DFT results

HSE06 predicts that Ru on Zn's site in wurtzite ZnO in P63mc (charge +3, spin 1/2, about Cs symmetry, nucleus: Zn with 4 O at 1.96 to 2.08 Å, 3.42 Å from the atom with the most spin) (remark: the isotropic part lacks core polarization) has a ⁶⁷Zn isotropic hyperfine interaction A_iso of 3.19 MHz and a ⁶⁷Zn anisotropic hyperfine constant b (A∥ = a + 2b) of 0.83 MHz.
PBEsol on HSE06 geometries predicts that Fe on Ga's site in InGaZnO4 in P2/m (Ga and Zn ordered in rows, charge +1, spin 2, about Cs symmetry, nucleus: Zn with 4 O at 1.97 to 2.00 Å, 3.33 Å from the atom with the most spin, mean of 2 alike) (remark: the isotropic part lacks core polarization) has a ⁶⁷Zn isotropic hyperfine interaction A_iso of 2.40 MHz and a ⁶⁷Zn anisotropic hyperfine constant b (A∥ = a + 2b) of 0.45 MHz.